Simulation summary

Formula, Symmetry, System, Method, Average DOS within approximately ±0.2 eV of the Fermi level [states/eV per atom], Strain energy [meV atom⁻¹], "Average in-plane normal stress (+ tensile, − compressive) [GPa]"
Si3CSn2, P3m1, +3% (0001) biaxial strain, rev-vdW-DF2, 0.096, 18.17, 4.481